[r2SCAN+rVV10] adsorbed WF6 on β-Si3N4(0001) with surface densities of 6.0 nm⁻² OH and 6.0 nm⁻² NH, molecularly adsorbed at 0.67 per nm² (remark: the surface is metastable, as it has a lower form; a bond of the surface opens): shortest bond from adsorbate W to surface O = 1.96 Å, length of the shortest O-H···F H-bond, measured from the surface H atom to the acceptor = 1.76 Å, largest change in W-F bond length on adsorption = 0.190 Å